DFT results

* BaCuTeF in P4/nmm, No. 129: r²SCAN+rVV10 ΔE_f -2.16 eV/atom
* Hf3AlC2 MAX phase: r2SCAN meta-GGA ΔE_f -0.90 eV/atom